Compound & Space group & Functional & Result \\
\hline
Hf2Ni9Cu & P4/mmm & r2SCAN meta-GGA & DOS at the Fermi level (SOC included) 0.56 per eV per atom; cohesion energy calculated with SO coupling 5.04 eV atom⁻¹ \\
TlCeBr6 & R-3 & r2SCAN+rVV10 & DOS at the Fermi level (SOC included) 0.35 per eV per atom \\
SrIr2In2 & P21/m & r2SCAN meta-GGA & DOS at the Fermi level (SOC included) 0.52 per eV per atom \\
YRhBi & P-62m & r2SCAN meta-GGA & DOS at the Fermi level (SOC included) 0.48 per eV per atom \\